Simulation summary

With r2SCAN meta-GGA, we obtain for an O atom (bonded to 2 In and 2 Zn; 2.71 Å from the defect) at an O vacancy (charge 0; the missing O was bonded to 1 In, 1 Ga and 1 Zn; nearest metals Ga at 1.5 Å, Zn at 1.7 Å, In at 2.3 Å, Zn at 3.0 Å and Zn at 3.2 Å) in low-density non-crystalline InGaZnO$_4$ (mass density 5.24 g/cm³) (remark: such values missed their lab check; a learned potential made the glass; the structure isn't a minimum in HSE06) a nuclear quadrupole coupling constant C_Q of ¹⁷O of -2.11 MHz and an electric field gradient asymmetry parameter of 0.78. With LAK on r2SCAN geometries, we obtain for an O atom (bonded to 3 Zn; 2.76 Å from the defect) at an O vacancy holding two H (charge 0; as two H on metals; the missing O was bonded to 1 Ga and 3 Zn; nearest metals Zn at 1.6 Å, Ga at 1.9 Å, Zn at 1.9 Å, Zn at 3.0 Å and Zn at 3.2 Å) in non-crystalline Ga-Zn oxide of metal composition Ga:Zn = 1:2 (remark: such values missed their lab check; a learned potential made the glass) a nuclear quadrupole coupling constant C_Q of ¹⁷O of 4.35 MHz.